DFT results

Pd12AuBi3 (P4/mmm) by r²SCAN -> minimum Pd–Bi interatomic distance 2.78 angstrom, minimum Pd–Au interatomic distance 2.82 angstrom, closest Pd–Pd contact distance 2.82 angstrom
YAgW2O8 (No. 12) by r²SCAN -> elastic constant C46 6.5 GPa
Sc3Au2Zn7 (No. 166) by r²SCAN -> average QTAIM atomic volume of Sc 12.5 Å3, average QTAIM atomic volume of Au 22.3 Å3, average QTAIM atomic volume of Zn 17.0 Å3
Li2MgPaTe4 (No. 10) by r²SCAN+rVV10 -> heat of formation -1.07 eV atom⁻¹